DFT results

Task: estimate the TM result for AuB (space group P4/nmm) (on the lattice of IrB).
Answer: density of electronic states g(E) within roughly 0.2 eV on either side of the Fermi level 0.324 states/eV per atom